Q: What does GGA-PBE give for MnRuCo2Pt2Ni2 (P4/mmm) (-3.6% biaxial strain in the (001) plane)?
A: The (001) out-of-plane strain is 4.406 %.